Calculated properties

F-doped Σ5 (210)[001] symmetric tilt grain boundary of bcc Mo, one solute atom per 0.89 nm² | r2SCAN (remark: not checked against measurements) | E_seg^FS (substitutional site in bulk Mo → as-cleaved surface site, negative = bound) -5.14 eV